Computed values

rVV10 predicts that hexagonal calcium palladium zinc phosphide (Ca2PdZnP2) in P-6m2, #187 has a density of states within about 0.2 eV of the Fermi level of 0.471 states/eV per atom.
LDA (VWN) predicts that Heusler MgNi2Sb has a density of states within about 0.2 eV of the Fermi level of 0.423 states/eV per atom and a mean Fermi velocity of 6.249 10⁵ m/s.
LDA (VWN) gives Co4Zn in I4/m (at 8 GPa) a density of states within about 0.2 eV of the Fermi level of 1.235 states/eV per atom, a spin polarisation near the Fermi level of -65.68 % and a largest spin moment on one atom of 1.467 μB.
optB88-vdW gives trigonal Au2Ga2S3Se in P3m1, #156 (at 3 GPa) a density of states within about 0.2 eV of the Fermi level of 0.395 states/eV per atom.